Calculated properties

amorphous SiO2 with 4.1 OH per nm², reaction Ru(C6H6)(chd) → Ru(C6H6)* + chd (Ru(C6H6)(chd) = (benzene)(1,3-cyclohexadiene)ruthenium) at a full inhibitor layer of acetic acid (bound by AcOH + OH* → C2H3O2* + H2O; 3.4 per nm²), 1.45 nm² cell, gas at 10 Pa by transition-state theory on rev-vdW-DF2//r²SCAN+rVV10 (remark: not checked against measurements; from a constrained structure, not a true saddle; one patch of a glass that a learned potential made; the constraint may raise the top; the products lie above the transition state; the slab has a lower form; with estimated vibrations) => Arrhenius activation energy of the reaction from the adsorbed state (250 °C) 2.99 eV, log10 of the rate constant of the reaction from the adsorbed state in s⁻¹ (250 °C) -16.0, log10 of the reaction probability per collision (250 °C) -28.6
bare TiN(100) slab, reaction [CH3S]* + Ru(EtCp)2 → EtCp* + [CH3S]Ru(EtCp) (Ru(EtCp)2 = bis(ethylcyclopentadienyl)ruthenium) at a full inhibitor layer of methanethiol (bound by MeSH → CH3S* + ½ H2; 6.2 per nm²), 1.78 nm² cell, gas at 10 Pa by transition-state theory on r²SCAN+rVV10 (remark: not checked against measurements; from a constrained structure, not a true saddle; with estimated vibrations) => Arrhenius activation energy of the reaction from the adsorbed state (250 °C) 6.05 eV, log10 of the prefactor of the reaction from the adsorbed state in s⁻¹ (250 °C) 13.5, log10 of the rate constant of the reaction from the adsorbed state in s⁻¹ (250 °C) -44.8, log10 of the reaction probability per collision (250 °C) -56.8
pristine Ru(0001), reaction HfCp(NMe2)3 → C11H22HfN3* + H* (by C-H scission; HfCp(NMe2)3 = (cyclopentadienyl)tris(dimethylamido)hafnium) at a full inhibitor layer of butanethiol (bound by BuSH → C4H9S* + ½ H2; 5.7 per nm²), 1.57 nm² cell, gas at 10 Pa by transition-state theory on r²SCAN+rVV10 (remark: not checked against measurements; a surface atom is drawn up, over an unknown barrier; from a constrained structure, not a true saddle; the inhibitors move aside, over an unknown barrier; with estimated vibrations) => Arrhenius activation energy of the reaction from the adsorbed state (250 °C) 5.86 eV, log10 of the prefactor of the reaction from the adsorbed state in s⁻¹ (250 °C) 8.4, log10 of the rate constant of the reaction from the adsorbed state in s⁻¹ (250 °C) -48.1, log10 of the reaction probability per collision (250 °C) -61.5
amorphous Al2O3 surface with an OH density of 7.2 nm⁻², reaction [C8H17S]* + Mo(CO)6 → [C8H17S]Mo(CO)5* + CO at a full inhibitor layer of 1-octanethiol (bound by OctSH + OH* → C8H17S* + H2O; 4.5 per nm²), 1.11 nm² cell, gas at 10 Pa by transition-state theory on HSE06-D3(BJ)//r²SCAN+rVV10 (remark: not checked against measurements; a higher saddle may lie on the way; an unconfirmed saddle; one patch of a glass that a learned potential made; the slab has a lower form; with estimated vibrations) => Arrhenius activation energy of the reaction from the adsorbed state (250 °C) 2.63 eV, log10 of the rate constant of the reaction from the adsorbed state in s⁻¹ (250 °C) -13.1, log10 of the reverse rate constant in s⁻¹ (250 °C) 12.7, log10 of the reaction probability per collision (250 °C) -26.4
amorphous Si3N4 with 4.3 NH2 and 4.3 NH per nm², carrying the product of N-H* + Mo(NMe2)4 → N-Mo(NMe2)3* + HNMe2, reaction Mo(NMe2)3* + H2 → MoH(NMe2)2* + HNMe2, 1.16 nm² cell, gas at 10 Pa by transition-state theory on r²SCAN+rVV10 (remark: not checked against measurements; its edge-sharing tetrahedra may be unusually reactive; one patch of a glass that a learned potential made; the reference surface relaxed to a lower form; the slab has a lower form) => Arrhenius activation energy of the reaction from the adsorbed state (250 °C) 1.00 eV, log10 of the prefactor of the reaction from the adsorbed state in s⁻¹ (250 °C) 13.2, log10 of the rate constant of the reaction from the adsorbed state in s⁻¹ (250 °C) 3.6, log10 of the reaction probability per collision (250 °C) -11.9
bare CoSi2(111), ending in a Si-Co-Si trilayer, reaction SiMe3(NMe2) → C5H14NSi* + H* (by C-H scission; SiMe3(NMe2) = (dimethylamino)trimethylsilane), 1.10 nm² cell, gas at 10 Pa by transition-state theory on r²SCAN+rVV10 (remark: this method missed its lab check on sticking probabilities) => Arrhenius activation energy of the reaction from the adsorbed state (250 °C) 0.57 eV, log10 of the prefactor of the reaction from the adsorbed state in s⁻¹ (250 °C) 14.9, log10 of the rate constant of the reaction from the adsorbed state in s⁻¹ (250 °C) 9.4, log10 of the reverse rate constant in s⁻¹ (250 °C) 7.8, log10 of the reaction probability per collision (250 °C) -0.4
pristine W(110), reaction HfCp(NMe2)3 → C11H22HfN3* + H* (by C-H scission; HfCp(NMe2)3 = (cyclopentadienyl)tris(dimethylamido)hafnium) at a full inhibitor layer of iodoethane (bound by EtI → C2H4* + I* + ½ H2; 2.7 per nm²), 1.48 nm² cell, gas at 10 Pa by transition-state theory on rev-vdW-DF2//r²SCAN+rVV10 (remark: not checked against measurements; an unconfirmed saddle; the inhibitors move aside, over an unknown barrier; with estimated vibrations) => Arrhenius activation energy of the reaction from the adsorbed state (250 °C) 0.64 eV, log10 of the rate constant of the reaction from the adsorbed state in s⁻¹ (250 °C) 2.0, log10 of the reaction probability per collision (250 °C) -11.9
pristine Co(0001), reaction Ru(tmm)(CO)3 → C7H5O3Ru* + H* (by C-H scission; Ru(tmm)(CO)3 = tricarbonyl(trimethylenemethane)ruthenium) at a full inhibitor layer of 3-hexyne (bound by hexyne → C6H9* + ½ H2; 3.4 per nm²), less one molecule per cell,, 1.47 nm² cell, gas at 10 Pa by transition-state theory on r²SCAN+rVV10 (remark: not checked against measurements; an unconfirmed saddle; the reference layer relaxed to a lower form; with estimated vibrations) => Arrhenius activation energy of the reaction from the adsorbed state (250 °C) 1.04 eV, log10 of the prefactor of the reaction from the adsorbed state in s⁻¹ (250 °C) 13.1, log10 of the rate constant of the reaction from the adsorbed state in s⁻¹ (250 °C) 3.1, log10 of the reverse rate constant in s⁻¹ (250 °C) 8.0, log10 of the reaction probability per collision (250 °C) -6.0